{"formula": "amorphous HfO2 with 6.7 OH per nm²", "case": "N atom (bonded to 2 C) of intact adsorbed 1,2,4-triazole, coverage 0.84 per nm²", "xc": "r²SCAN ΔSCF on r²SCAN+rVV10 geometries", "remark": "its lab check passed, but had no case like this; one small patch, and a learned potential made the glass", "N 1s core ionization energy (relative to the vacuum level of the surface with no adsorbate, calibrated using one experimental peak) [eV]": 404.19}
{"formula": "NH2- and NH-covered beta-phase Si3N4(0001) (6.0 and 6.0 per nm², respectively)", "case": "surface N atom (bonded to 2 H and Si, and to B of the adsorbate; donating an H bond to N; level with the adsorbate-free surface's top heavy atom) beside intact adsorbed BH3, θ = 0.67 nm⁻²", "xc": "PBEsol ΔSCF on r²SCAN+rVV10 geometries", "remark": "its lab check passed, but had no case like this", "N 1s core ionization energy (relative to the vacuum level of the surface with no adsorbate, calibrated using one experimental peak) [eV]": 403.31, "ΔBE(N 1s) vs. the substrate peak [eV]": 2.76}
{"formula": "amorphous Ta2O5 with a surface OH density of 4.7 nm⁻²", "case": "N atom (in C6H18N3Ti; bonded to 2 C and Ti; accepting an H bond from O; one of 3 alike) of the adsorbed product of the step O-H* + Ti(NMe2)4 → O-Ti(NMe2)3* + HNMe2, θ = 0.79 nm⁻²", "xc": "PBEsol ΔSCF on r²SCAN+rVV10 geometries", "remark": "its lab check passed, but had no case like this; one small patch, and a learned potential made the glass; the surface is metastable, as it has a lower form; the product may have lower forms", "N 1s core ionization energy (relative to the vacuum level of the surface with no adsorbate, calibrated using one experimental peak) [eV]": 402.47}
{"formula": "HfO2 (monoclinic, (010) orientation) between TiN(001) electrode layers", "case": "added N atom (bonded to 1 Ti at 1.90 Å and 2 Hf at 1.95 to 2.14 Å; 2.1 Å into the monoclinic HfO2(010) from the electrode's outer plane) at N on O's site (2.1 Å into the monoclinic HfO2(010) from the electrode's outer plane) in a stack", "xc": "LAK ΔSCF on r²SCAN geometries", "remark": "atoms' shifts narrowly missed their lab check; one small model of the interface; the stack has a lower, rebuilt form; includes a wider rearrangement of the stack; atoms move off their sites", "N 1s CEBE (zero at EF, scale calibrated to one measured line) [eV]": 395.76, "N 1s core-level shift (CLS) referenced to the mean binding energy within the electrode in the absence of the defect [eV]": -1.21}
{"formula": "O-precovered Ru(0001) (0.25 ML, hcp sites, 2×2)", "case": "N atom (in C6H18N3Ti; bonded to 2 C and Ti, and to Ru of the surface) of the adsorbed product of the step Ti(NMe2)4 → Ti(NMe2)3* + NMe2*, θ = 0.99 nm⁻²", "xc": "RPBE ΔSCF on r²SCAN+rVV10 geometries", "remark": "its lab check passed, but had no case like this; the product may have lower forms", "nitrogen 1s electron binding energy below the Fermi level after calibration against a single experimental peak [eV]": 398.18}
{"formula": "Si3N4/GaN(1-100) interface", "case": "mean line of the regular N atoms inside the amorphous Si3N4 in a stack", "xc": "PBEsol ΔSCF on HSE06 geometries", "remark": "one small model of the interface; includes this model's interface dipole", "E_VBM(GaN) − ECL(N 1s), calibrated to one measured line [eV]": 395.82}
{"formula": "AlN(0001), with NH2 on three in four of the top Al atoms and NH3 on the rest", "case": "surface N atom (bonded to 3 H; 2.8 Å above the adsorbate-free surface's top heavy atom) beside reacted HF (split into F (on Al) and H (on N)), coverage 1.00 per nm²", "xc": "PBEsol ΔSCF on r²SCAN+rVV10 geometries", "remark": "its lab check passed, but had no case like this; the slab has an unscreened polarization field; the slab's own field lowers the top's lines by roughly 0.55 eV against the substrate's; other products may be lower", "N 1s core ionization energy (relative to the vacuum level of the surface with no adsorbate, calibrated using one experimental peak) [eV]": 403.66, "ΔBE(N 1s) vs. the substrate peak [eV]": 2.82}
{"formula": "GaN(10-10) slab with each top Ga terminated by a single NH2 and each top N by a single H", "case": "surface N atom (bonded to H and Ga, and to Mo of the adsorbate; 0.1 Å above the adsorbate-free surface's top heavy atom) beside the adsorbed product of the step N-H* + MoO2Cl2 → N-MoO2Cl* + HCl, θ = 1.01 nm⁻²", "xc": "HSE06 ΔSCF on r²SCAN+rVV10 geometries", "remark": "its lab check passed, but had no case like this; the product may have lower forms", "N 1s core ionization energy (relative to the vacuum level of the surface with no adsorbate, calibrated using one experimental peak) [eV]": 401.61, "ΔBE(N 1s) vs. the substrate peak [eV]": 0.43}
{"formula": "NH2/H-terminated Si(100)-(2×1) (one of each per dimer, all NH2 on the same side of the dimer row)", "case": "surface N atom (bonded to 2 H and Si, and to In of the adsorbate; donating an H bond to N; 0.1 Å below the adsorbate-free surface's top heavy atom) beside intact adsorbed InMe3, θ = 0.85 nm⁻²", "xc": "PBEsol ΔSCF on r²SCAN+rVV10 geometries", "remark": "its lab check passed, but had no case like this", "N 1s core ionization energy (relative to the vacuum level of the surface with no adsorbate, calibrated using one experimental peak) [eV]": 402.77}
{"formula": "clean TiN(100) slab", "case": "surface N atom (bonded to 5 Ti, and to Hf of the adsorbate; 0.2 Å above the adsorbate-free surface's top heavy atom) beside intact adsorbed HfBr4, θ = 0.86 nm⁻²", "xc": "r²SCAN ΔSCF on r²SCAN+rVV10 geometries", "remark": "its lab check passed, but had no case like this", "nitrogen 1s electron binding energy below the Fermi level after calibration against a single experimental peak [eV]": 397.71, "ΔBE(N 1s) vs. the substrate peak [eV]": 0.49, "initial-state component of the N 1s binding energy shift with respect to the substrate line [eV]": 0.41, "final-state contribution to the N 1s core-level shift relative to the substrate peak [eV]": 0.08}
{"formula": "pristine bixbyite-type In2O3(111)", "case": "N atom (in C2H6N; bonded to 2 C, and to 2 In of the surface) of the adsorbed product of the step SiMe3(NMe2) → SiMe3* + NMe2*, θ = 0.56 nm⁻²", "xc": "PBEsol ΔSCF on r²SCAN+rVV10 geometries", "remark": "its lab check passed, but had no case like this; the product may have lower forms", "N 1s core ionization energy (relative to the vacuum level of the surface with no adsorbate, calibrated using one experimental peak) [eV]": 403.12}
{"formula": "Mo(110) surface with a 1/2 ML (2×1) oxygen overlayer in threefold sites", "case": "N atom (in H6NSi3; bonded to 3 Si) of reacted trisilylamine (split into H6NSi3 (on Mo and O) and 3 × H (on Mo)), θ = 0.89 nm⁻²", "xc": "PBEsol ΔSCF on r²SCAN+rVV10 geometries", "remark": "its lab check passed, but had no case like this; other products may be lower", "nitrogen 1s electron binding energy below the Fermi level after calibration against a single experimental peak [eV]": 397.78}
{"formula": "(101)-oriented α-cristobalite SiO2 with a single-silanol surface concentration of 4.9 × 10¹⁴ cm⁻²", "case": "N atom (in C7H13HfN2; bonded to 2 C and Hf; accepting an H bond from O) of the adsorbed product of the step O-Hf(C5H5)(NMe2)2* + NH3 → O-Hf(C5H5)(NH2)(NMe2)* + HNMe2 (earlier: HfCp(NMe2)3 binds at O-H and loses NMe2 as HNMe2), θ = 0.61 nm⁻²", "xc": "PBEsol ΔSCF on r²SCAN+rVV10 geometries", "remark": "its lab check passed, but had no case like this; the product may have lower forms", "N 1s core ionization energy (relative to the vacuum level of the surface with no adsorbate, calibrated using one experimental peak) [eV]": 403.73}
{"formula": "clean rutile TiO2(110) surface", "case": "N atom (in C6H18HfN3; bonded to 2 C and Hf; N-C 1.45 Å, N-Hf 2.04 Å) of the adsorbed product of the step Hf(NMe2)4 → Hf(NMe2)3* + NMe2*, θ = 0.87 nm⁻²", "xc": "HSE06 ΔSCF on r²SCAN+rVV10 geometries", "remark": "its lab check passed, but had no case like this; the product may have lower forms", "N 1s core ionization energy (relative to the vacuum level of the surface with no adsorbate, calibrated using one experimental peak) [eV]": 403.42}
{"formula": "clean (110) surface of tungsten", "case": "N atom (in C5H16NSi2; bonded to H and 2 Si, and to W of the surface) of reacted SiMe3(NHSiMe3) (split into C5H16NSi2 (on W) and CH3 (on W)), θ = 0.88 nm⁻²", "xc": "r²SCAN ΔSCF on r²SCAN+rVV10 geometries", "remark": "its lab check passed, but had no case like this; other products may be lower", "nitrogen 1s electron binding energy below the Fermi level after calibration against a single experimental peak [eV]": 398.26}
{"formula": "Si0.5Ge0.5(100)-(2×1), with one H on each dimer atom", "case": "N atom (in C6H18HfN3; bonded to 2 C and Hf; one of 3 alike) of the adsorbed product of the step Si-H* + Hf(NMe2)4 → Si-Hf(NMe2)3* + HNMe2, coverage 0.82 per nm²", "xc": "HSE06 ΔSCF on r²SCAN+rVV10 geometries", "remark": "its lab check passed, but had no case like this; one random arrangement of the alloy; the product may have lower forms", "N 1s core ionization energy (relative to the vacuum level of the surface with no adsorbate, calibrated using one experimental peak) [eV]": 402.86}
{"formula": "gaseous tetramethylethylenediamine (tmeda)", "case": "N atom (bonded to 3 C; one of 2 alike), free molecule", "xc": "HSE06 ΔSCF on r²SCAN+rVV10 geometries", "nitrogen 1s ionisation energy referred to the vacuum level and calibrated against one measured line [eV]": 404.60, "N 1s BE shift from N with 3 bonded H neighbors in NH3 vapor [eV]": -0.92}
{"formula": "bare Ir(111)", "case": "N atom (bonded to 2 C and Ta, and to Ir of the surface; one of 3 alike) of intact adsorbed Ta(NMe2)5, coverage 0.98 per nm²", "xc": "r²SCAN ΔSCF on r²SCAN+rVV10 geometries", "remark": "its lab check passed, but had no case like this; partly dissociated, with a bond stretched by over 18%", "nitrogen 1s electron binding energy below the Fermi level after calibration against a single experimental peak [eV]": 398.51}
{"formula": "amorphous InGaZnO4 with a surface OH density of 6.9 nm⁻²", "case": "N atom (bonded to 2 C and Sn, and to Ga of the surface; one of 2 alike) of intact adsorbed Sn(NMe2)4, θ = 0.86 nm⁻²", "xc": "PBEsol ΔSCF on r²SCAN+rVV10 geometries", "remark": "its lab check passed, but had no case like this; one small patch, and a learned potential made the glass; the surface is metastable, as it has a lower form; at best metastable, as a reacted form is lower", "N 1s core ionization energy (relative to the vacuum level of the surface with no adsorbate, calibrated using one experimental peak) [eV]": 403.86}
{"formula": "bare Rh(111)", "case": "N atom (bonded to 2 H and N, and to Rh of the surface; one of 2 alike) of intact adsorbed N2H4, coverage 1.01 per nm²", "xc": "RPBE ΔSCF on r²SCAN+rVV10 geometries", "nitrogen 1s electron binding energy below the Fermi level after calibration against a single experimental peak [eV]": 401.08}
{"formula": "bare NiSi(010), in the setting Pnma, whose b is the shortest axis", "case": "N atom (bonded to 2 Si and 2 Ni of the surface) of adsorbed atomic N, coverage 0.89 per nm²", "xc": "RPBE ΔSCF on r²SCAN+rVV10 geometries", "remark": "its lab check passed, but had no case like this; the thin slab distorts; the surface is metastable, as it has a lower form", "nitrogen 1s electron binding energy below the Fermi level after calibration against a single experimental peak [eV]": 396.67}
{"formula": "gaseous (tert-butylimido)tris(diethylamido)niobium (Nb(NtBu)(NEt2)3)", "case": "N atom (bonded to C and Nb), free molecule", "xc": "r²SCAN ΔSCF on r²SCAN+rVV10 geometries", "remark": "its lab check passed, but lacked some of these elements", "nitrogen 1s ionisation energy referred to the vacuum level and calibrated against one measured line [eV]": 401.62, "N 1s BE shift from N with 3 bonded H neighbors in NH3 vapor [eV]": -3.90, "N 1s BE shift, initial-state part (reference: N bonded to 3 H in gas-phase NH3) [eV]": -0.81, "final-state relaxation contribution to the N 1s chemical shift from nitrogen bonded to 3 hydrogen atoms in the free NH3 molecule [eV]": -3.09}
{"formula": "sandwich of non-crystalline ZrO2 between TiN(001) slabs (oxygen content raised by 5.2 atoms per nm²)", "case": "N atom (bonded to 6 Ti at 2.11 to 2.23 Å; 2.2 Å into the electrode from the electrode's outer plane) in a stack", "xc": "LAK ΔSCF on r²SCAN geometries", "remark": "atoms' shifts narrowly missed their lab check; one small model of the interface", "N 1s CEBE (zero at EF, scale calibrated to one measured line) [eV]": 396.86, "N 1s core-level shift relative to the mean binding energy inside the electrode [eV]": -0.36}
{"formula": "gaseous (cyclopentadienyl)tris(dimethylamido)titanium (TiCp(NMe2)3)", "case": "N atom (bonded to 2 C and Ti; one of 3 alike), free molecule", "xc": "HSE06 ΔSCF on r²SCAN+rVV10 geometries", "nitrogen 1s ionisation energy referred to the vacuum level and calibrated against one measured line [eV]": 402.82, "N 1s BE shift from N with 3 bonded H neighbors in NH3 vapor [eV]": -2.70}